Simulation summary

| compound | symmetry | case | method | calculated smallest direct gap [eV] |
|---|---|---|---|---|
| ZnIn2S2Se2 | P1 | at 6 GPa | HSE06 hybrid DFT | 2.264 |
| HfTiGe2O8 | I-4, #82 | in the HfZrGe2O8 lattice | HSE06 hybrid DFT | 4.171 |
| InGa2AlAs4 | P-4m2, #115 | - | M06-HF | 5.609 |
| Ir4P4Te3S | R3, #146 | (0001) biaxial strain, ε = -3% | r2SCAN meta-GGA | 1.655 |
| Li2TiCl6 | R-3, #148 | - | rev-vdW-DF2 | 2.020 |
| MgCd2Zn2Te5 | Imm2, #44 | - | DD-RSH-CAM | 2.340 |
| CdZn5S3Se3 | P3m1, #156 | - | HSE06 hybrid DFT | 2.309 |
| HfPt3S8 | P-3m1, #164 | (0001) biaxial strain, ε = -3% | HISS+SOC | 2.391 |